Calculated properties

LiBaGaP2 (C2/m)
functional: r2SCAN+D3(BJ)
me*: 0.36 m_e

H₂HfSe (R-3m)
functional: rev-vdW-DF2
me*: 0.46 m_e

Fe₂Hf₄PdPtSb₄ (I-4)
functional: vdW-DF3-opt2
me*: 1.44 m_e

I₆Pb₅S₂ (C2/m)
functional: rVV10
me*: 0.46 m_e

AlN (aluminum nitride)
functional: HSE06
me*: 0.30 m_e

Ba₃BiCl₃Sb₂Sr₃ (Cm)
functional: PBEsol
remark: doubtful
me*: 0.40 m_e

CdMgO₆Sn₂ (R3)
functional: r2SCAN
me*: 0.26 m_e

Mo₃S₆Se₄W₂ (Cm), 2D form, 1L
functional: rVV10
me*: 0.52 m_e